Computed values

| Formula | Symmetry | Functional | Remark | Mixing energy relative to Zr3CP and Hf3CP in the Cmcm structure [meV per atom] |
|---|---|---|---|---|
| ordered Hf1.5Zr1.5CP | Cm, #8 | HSEsol | doubtful: it includes the strain energy of another functional's geometry | -0.735 |